First-principles data

r²SCAN+rVV10 run on SiO₂(101) (α-cristobalite, 4.9 single silanols/nm²), reaction O-Si(SiCl3)Cl2* + NH3 → O-SiCl2(NH2)* + SiHCl3 (co-reactant's ligand exchange; following O-H* + Si2Cl6 → O-Si(SiCl3)Cl2* + HCl; the grafted Si is bonded to one O of the surface; SiCl3 = trichlorosilyl), 1.63 nm² cell (remark: charges from the smooth valence density) finished: effective Bader charge at the TS geometry of the N atom taking part in the reaction = -1.58 e, effective Bader charge at the TS geometry of the H atom taking part in the reaction = 0.55 e